[HSE06] Ga3SiCN3 (#31): calculated VBM–CBM gap = 3.5 eV
[DD-RSH-CAM with spin-orbit coupling] cubic barium tin oxide (#221): calculated VBM–CBM gap = 3.8 eV [expt.: band gap 3.0 eV]
[r2SCAN] Y5In3 (P63/mcm): calculated VBM–CBM gap = 0.0 eV
[HSE06] K3NdSb2O6 (P-3m1) (remark: 4f levels left out): calculated VBM–CBM gap = 3.9 eV
[HSE06] ZnAlON (#26): calculated VBM–CBM gap = 2.5 eV
[HSE06] Ti2Sn3O10 (P-421m): calculated VBM–CBM gap = 3.4 eV
[HSE06] LaZrTa3O11 (#5): calculated VBM–CBM gap = 5.0 eV
[r2SCAN] NbV2B4 (#71): calculated VBM–CBM gap = 0.0 eV
[HSE06] ZrSn2O6 (#162): calculated VBM–CBM gap = 5.1 eV
[r2SCAN] Ti3PN (#63): calculated VBM–CBM gap = 0.0 eV
[HSE06] YInSe3 (R3m): calculated VBM–CBM gap = 1.5 eV
[r²SCAN0] BaSi2O5 (C2/c): calculated VBM–CBM gap = 7.7 eV